Computed values

Calculations on IrCu5 [C2/m] with PET-OMat-S (machine-learned potential) yield a formation enthalpy of 0.05 eV atom⁻¹.
With DFT-LDA, we obtain for Ti2VCN2 [P3m1] (remark: doubtful: it includes the strain energy of another functional's geometry) a formation enthalpy of -1.64 eV atom⁻¹.
Calculations on an isolated sheet of Mo3Se2S4 with r2SCAN+rVV10 yield a formation enthalpy of -0.90 eV atom⁻¹.
With r2SCAN meta-GGA, we obtain for LiAg2In2 [R-3m] a formation enthalpy of -0.15 eV atom⁻¹.
Calculations on h-TiAl2 with DFT (PBE) yield a formation enthalpy of -0.43 eV atom⁻¹.
Calculations on MgSnO2 [P21/m] with MACE-MPA-0 (machine-learned potential) yield a formation enthalpy of -1.94 eV atom⁻¹.
Calculations on Nb5Te4 [I4/m] with DFT (PBEsol) yield a formation enthalpy of -0.42 eV atom⁻¹.
Calculations on HfWO4 [P21] with DFT (PBE) (remark: doubtful: it includes the strain energy of another functional's geometry) yield a formation enthalpy of -2.48 eV atom⁻¹.